## K2IClF2 (space group I4mm)
HSE06 results
volume: 26 A^3/atom

## RbK₂LuBr₆ (space group R3)
PBEsol results
volume: 38 A^3/atom